{"formula": "Ba-Cd compound BaCd2", "sg": "P6/mmm", "xc": "DFT (PBEsol)", "remark": "without LO-TO splitting", "highest zone-center phonon [cm-1]": 111}
{"formula": "Cu2Sb-type manganese aluminum germanide", "xc": "DFT (PBEsol)", "formation energy [eV/atom]": -0.24}
{"formula": "Ti-Al compound Ti5Al3", "sg": "I4/mcm", "xc": "PET-OMat-S (machine-learned potential)", "volume [Å³/atom]": 16.8}
{"formula": "Co-Pt-Ni compound Co2PtNi", "sg": "Amm2", "xc": "DFT (PBEsol)", "largest spin moment on one atom [μB]": 1.894}